compound & symmetry & system & functional & remark & result & experiment \\
\hline
NbRuNa$_{2}$O$_{6}$ & Imma, #74 & - & r²SCAN & - & magnetic moment per atom 0.00 Bohr magnetons per atom & - \\
Sc$_{6}$B$_{6}$N$_{2}$HF & R3m, #160 & - & r²SCAN & - & calculated E$_{g}$ 0.00 eV & - \\
anhydrite (CaSO$_{4}$) & Cmcm, #63 & - & r2SCAN+rVV10 & - & formation energy from the elements -2.45 eV/atom & formation enthalpy -1434.1 kJ/mol (orthorhombic, 298 K) \\
HoGeTe3 & R-3 & - & r2SCAN+rVV10 & - & volume 33.2 A^3/atom & - \\
RuAl$_{3}$O$_{6}$ & R-3c, #167 & - & r²SCAN & - & bulk modulus B 257 GPa & - \\
Rb2Hf5TaN9 & Cm & - & r²SCAN & - & formation energy from the elements -1.57 eV/atom & - \\
SnLi$_{2}$F$_{6}$ & P-31m, #162 & - & r2SCAN+rVV10, without spin-orbit coupling, over all directions & - & electron band mass 0.81 m₀ & - \\
SnCuTi(10-12) & P6$_{3}$mc, #186 & slab: large & BEEF-vdW, on RPBE's structures & - & adsorption energy ΔE_H calculated with the BEEF-vdW functional -0.44 eV & - \\
Li$_{4}$SiO$_{4}$ & Cmcm, #63 & - & HSE06 & - & calculated direct band gap 7.35 eV & - \\
Zr$_{6}$AcLa$_{7}$N$_{14}$ & R-3, #148 & - & r²SCAN & - & volume 15.3 A^3/atom & - \\
MoLu$_{3}$La$_{3}$Sb$_{2}$(11-20) & P-62m, #189 & - & PBEsol & - & surface formation energy 0.97 J/m2 & - \\
SnNi$_{2}$(10-12) & P6$_{3}$/mmc, #194 & spin-paired calculation & PBEsol & - & work function φ 4.43 eV & - \\
Ni3Zn18Si19P40 & P1 & - & r²SCAN & - & volume 18.6 A^3/atom & - \\
CdZrScB$_{3}$ & P-3m1, #164 & - & r²SCAN & - & ρ$_{calc}$ 5.92 g cm⁻³; energy above the convex hull of competing phases 42 meV atom⁻¹; E$_{coh}$ 5.69 eV/atom; DOS at the Fermi level 0.46 per eV per atom & - \\
CrV$_{3}$C$_{4}$(100) & Pm-3m, #221 & - & r²SCAN & - & surface formation energy 1.42 J/m2 & - \\
2H-WTe2 & P63/mmc & - & r2SCAN+rVV10 & - & volume 25.8 A^3/atom & - \\
BaLaF5 & C2/c & element: F, temperature: 800, vacancies: 0 & PET-MAD corrected by r2SCAN+U, by classical dynamics & from simulated cells that differ widely & log₁₀ D*_F (800 K, perfect crystal, MD with DFT-corrected potential, value or upper limit) -7.58 cm²/s & - \\
CoFeB$_{2}$ & Pmc2$_{1}$, #26 & - & r²SCAN & the magnetic order is undecided & largest site-resolved magnetic moment 1.76 Bohr magnetons; net magnetization 0.00 T; abs((N_↑ − N_↓)/(N_↑ + N_↓)) at E$_{F}$ 0.00 %; FM stabilisation energy against the most favourable competing order -3 meV per magnetic atom & - \\
VErO$_{4}$ & I4$_{1}$/a, #88 & - & r²SCAN & - & ρ$_{calc}$ 6.80 g cm⁻³; energy above the convex hull of competing phases 23 meV atom⁻¹ & - \\
Al$_{3}$InO$_{6}$(01-15) & R3, #146 & - & r²SCAN & - & surface formation energy 1.83 J/m2 & - \\
Ba$_{2}$GeSi$_{7}$O$_{18}$ & P1, #1 & - & r²SCAN & - & ρ$_{calc}$ 3.29 g cm⁻³; energy above the convex hull of competing phases 44 meV atom⁻¹; E$_{coh}$ 6.20 eV/atom & - \\
Li2Ni6O7 & Fm-3m & - & r²SCAN & - & magnetic moment per atom 0.00 Bohr magnetons per atom & - \\
Be3ScN3 & P63/mmc & - & r²SCAN & - & formation energy from the elements -1.40 eV/atom & - \\
Sc$_{3}$KO$_{5}$ & Cmcm, #63 & - & r2SCAN+rVV10 & - & calculated direct band gap 3.25 eV & - \\